First-principles data

Compound	Symmetry	Case	Theory	Remark	Net spin on the atom (in its Voronoi cell) [electrons]
HfO2	Pca21	F on O's site next to Sr on Hf's site, charge 0, spin 1/2, on the O site with 3 Hf at a mean 2.10 Å, about C1 symmetry, nucleus: F with 2 Hf at 2.09 to 2.18 Å and 1 Sr at 2.44 Å, part of the defect, 3.4 Å from the atom with the most spin	r2SCAN on HSE06 geometries	this charge is never the stable one; the electron may be partly the host's own	0.000